Simulation summary

With r2SCAN+rVV10, we obtain for a freestanding (001)-oriented HfO2 thin film 6 cation layers thick, cut from the ferroelectric orthorhombic Pca2_1 phase (polarized along c, with F⁻ and H⁺ adsorbed on the positive and negative surfaces respectively, each at a coverage of 1 per 26 Å²) (remark: not checked against measurements; rough, as the bare film leaves this phase) an energy change from the bare film (per pair of charges put on the faces, taking up HF, negative if favorable) of -1.314 eV.
With PBEsol on r2SCAN+rVV10 geometries, we obtain for a freestanding (001)-oriented ZrO2 thin film 6 cation layers thick, cut from the ferroelectric orthorhombic Pca2_1 phase (polarization along c, 1 OH⁻ adsorbed on the positive surface and 1 H⁺ on the negative surface per 27 Å² cell) (remark: not checked against measurements; rough, as the bare film leaves this phase) an energy change from the bare film (per pair of charges put on the faces, taking up H2O, negative if favorable) of -1.379 eV.
Calculations on a slab model of the tetragonal Hf0.5Zr0.5O2 (001) surface (P42/nmc, free-standing, 6 cation layers) (3 H2O adsorbed on each side of the slab per 26 Å² cell, Hf and Zr on alternating planes, indexed to a 3.6 × 3.6 × 5.2 Å bulk cell) with LDA on r2SCAN+rVV10 geometries (remark: the same calculation in r2SCAN+rVV10 missed its lab check; the film left that phase as it relaxed, and what it became depends on the search) yield an energy change from the bare film (per H2O taken up, negative if favorable) of -1.505 eV.